Simulation summary

## barium magnesium oxide BaMgO2 in P3121, #152
optPBE-vdW results
energy of formation: -2.85 eV per atom